{"compound": "iridium", "space_group": "Fm-3m", "system": "suspended (110)-oriented film, 0.68 nm in thickness,, 5 atomic layers, with 9.5 N atoms/nm² adsorbed in an ordered layer on the top face, 300 K, current along [001]", "method": "RPBE on rescaled r²SCAN geometries", "remark": "not checked against measurements", "conductance per unit width in the ballistic limit (Fermi energy shifted by -0.2 eV) [G₀/nm]": 7.23, "conductance per unit width in the ballistic limit (Fermi energy shifted by -0.1 eV) [G₀/nm]": 8.99, "conductance per unit width in the ballistic limit (Fermi energy shifted by +0.1 eV) [G₀/nm]": 8.12, "conductance per unit width in the ballistic limit (Fermi energy shifted by +0.2 eV) [G₀/nm]": 7.63}
{"compound": "Rh", "space_group": "Fm-3m", "system": "free-standing 0.19 nm thick (100) film, 1 atomic layer, 300 K, current along [011]", "method": "DFT-r2SCAN", "remark": "not checked against measurements; magnetic here, unlike the bulk, perhaps spuriously", "conductance per unit width in the ballistic limit (Fermi energy shifted by -0.2 eV) [G₀/nm]": 6.29, "conductance per unit width in the ballistic limit (Fermi energy shifted by -0.1 eV) [G₀/nm]": 6.41, "conductance per unit width in the ballistic limit (Fermi energy shifted by +0.1 eV) [G₀/nm]": 6.28, "conductance per unit width in the ballistic limit (Fermi energy shifted by +0.2 eV) [G₀/nm]": 6.21}
{"compound": "ruthenium aluminide", "space_group": "Pm-3m", "system": "suspended (100)-oriented film, 0.75 nm in thickness,, 5 atomic layers, both faces Al-terminated, with 5.6 Cl atoms/nm² adsorbed in an ordered layer on the top face, 300 K, current along [010]", "method": "DFT-r2SCAN", "remark": "not checked against measurements", "ballistic electrical conductance per unit transverse length [G₀/nm]": 5.88, "Sharvin conductance per unit area [×10¹⁵ S/m²]": 0.610, "ballistic conductance per unit area relative to bulk": 0.482, "ratio of electrical conductivity to that of the bulk for a common constant relaxation time": 0.432, "ballistic conductance relative to the clean film along the same crystal direction": 1.22}
{"compound": "molybdenum phosphide", "space_group": "P-6m2", "system": "suspended (0001)-oriented film, 3.02 nm in thickness,, 19 atomic layers, both faces Mo-terminated, 300 K, current along [11-20]", "method": "PBEsol on rescaled r²SCAN geometries", "remark": "not checked against measurements", "conductance per unit width in the ballistic limit (Fermi energy shifted by -0.2 eV) [G₀/nm]": 22.9, "conductance per unit width in the ballistic limit (Fermi energy shifted by -0.1 eV) [G₀/nm]": 24.3, "conductance per unit width in the ballistic limit (Fermi energy shifted by +0.1 eV) [G₀/nm]": 21.7, "conductance per unit width in the ballistic limit (Fermi energy shifted by +0.2 eV) [G₀/nm]": 21.0}